Computed values

tetragonal LiReO4 (lithium perrhenate) (I41/acd)
functional: DFT-HSE06
calculated minimum vertical gap between the valence and conduction bands: 5.58 eV

ZnGeN2 (P-4m2)
functional: r2SCANh
calculated minimum vertical gap between the valence and conduction bands: 2.35 eV
calculated electronic band gap Eg with SOC included: 2.34 eV
mass density: 6.16 g/cc
energy above the convex hull of competing phases: 53 meV per atom
observed: ZnGeN2 (Pna21): band gap = 3.3 eV (approximate value)

KMgAs (P4/nmm)
functional: DFT-HSE06
calculated minimum vertical gap between the valence and conduction bands: 2.03 eV
calculated electronic band gap Eg with SOC included: 1.89 eV

tetragonal B4CsH (I4/mmm)
functional: DFT-HSE06
calculated minimum vertical gap between the valence and conduction bands: 1.12 eV

rhombohedral I2Sb2V (R-3m)
functional: DFT-HSE06
calculated minimum vertical gap between the valence and conduction bands: 0.77 eV

rhombohedral AsMg3N (R-3c)
functional: DFT-HSE06
calculated minimum vertical gap between the valence and conduction bands: 2.28 eV
calculated electronic band gap Eg with SOC included: 2.22 eV

orthorhombic Bi2O3 (bismuth oxide) (P21212)
functional: DFT-HSE06
calculated minimum vertical gap between the valence and conduction bands: 3.27 eV
observed: Bi2O3 (β, tetragonal, P-421c): band gap = 2.58 eV

Sc2Te2Se (Fddd)
functional: DFT-HSE06
calculated minimum vertical gap between the valence and conduction bands: 0.93 eV
calculated electronic band gap Eg with SOC included: 0.55 eV

Na3Bi2O6 (P2/c)
functional: DFT-HSE06
calculated minimum vertical gap between the valence and conduction bands: 1.41 eV

orthorhombic InI (indium(I) iodide) (Cmcm)
functional: DFT-HSE06
calculated minimum vertical gap between the valence and conduction bands: 1.60 eV
calculated electronic band gap Eg with SOC included: 1.37 eV

Ba5Al12SnO24 (P3)
functional: DFT-HSE06
calculated minimum vertical gap between the valence and conduction bands: 5.37 eV
calculated electronic band gap Eg with SOC included: 5.27 eV

monoclinic O12Si5Ti (C2)
functional: DFT-HSE06
calculated minimum vertical gap between the valence and conduction bands: 6.45 eV

monoclinic La4O9Y2 (C2/m)
functional: DFT-HSE06
calculated minimum vertical gap between the valence and conduction bands: 5.48 eV

BaO (P63/mmc)
functional: DFT-HSE06
calculated minimum vertical gap between the valence and conduction bands: 3.48 eV
observed: BaO (NaCl type, Fm-3m): smallest direct gap = 3.98 eV (single crystal, 2 K, direct gap at X point)

orthorhombic ordered AlSb0.5As0.5 (Pmn21)
functional: DFT-HSE06
calculated minimum vertical gap between the valence and conduction bands: 1.47 eV
calculated electronic band gap Eg with SOC included: 1.37 eV

La2GaAlO6 (R-3)
functional: DFT-HSE06
calculated minimum vertical gap between the valence and conduction bands: 5.96 eV
mass density: 6.92 g/cc
energy above the convex hull of competing phases: 12 meV per atom